First-principles data

1. rhombohedral GaBAs<sub>2</sub> (R3m): PBEsol (remark: doubtful: the gap is so narrow that the bands may be inverted) hole mass (harmonic mean over directions) 0.149 m_e
2. tetragonal Al<sub>2</sub>PSb (P-4m2), +1.5% uniaxial strain along [001], other dimensions held: WC hole mass (harmonic mean over directions) 0.229 m_e
3. wurtzite ZnO (P63mc), at 2 GPa: PBEsol hole mass (harmonic mean over directions) 0.416 m_e, shear modulus (Hill average) 37.81 GPa, Young's modulus (Hill average) 105.0 GPa, elastic constant C11 209.3 GPa, elastic constant C12 136.5 GPa; vs experimental value: ZnO (P63mc) at ambient pressure: hole mass 0.59 m_e (overall value), shear modulus 45.6 GPa (ceramic, pore-free), Young's modulus 125 GPa (ceramic, approximate, extrapolated to zero porosity, ultrasonic velocity), C11 209 GPa (bulk), C12 121.1 GPa (single crystal)
4. tetragonal GaAlP<sub>2</sub> (P-4m2), +2% biaxial strain in the (001) plane: PBEsol hole mass (harmonic mean over directions) 0.294 m_e, shear modulus (Hill average) 48.39 GPa, Young's modulus (Hill average) 120.6 GPa, elastic constant C11 150.3 GPa, elastic constant C12 30.35 GPa
5. cubic boron arsenide (F-43m), -2.4% biaxial strain in the (111) plane: PBE+D2 hole mass (harmonic mean over directions) 0.241 m_e, energy relative to the unstrained cell 18.81 meV/atom, mean in-plane stress, positive in tension -9.559 GPa
6. BAl2PAs2 (P3m1): PBEsol+D3(BJ) hole mass (harmonic mean over directions) 0.244 m_e
7. cubic GaAl<sub>3</sub>As<sub>4</sub> (P-43m): r2SCAN hole mass (harmonic mean over directions) 0.232 m_e
8. half-Heusler HfPtGe: PBE hole mass (harmonic mean over directions) 0.324 m_e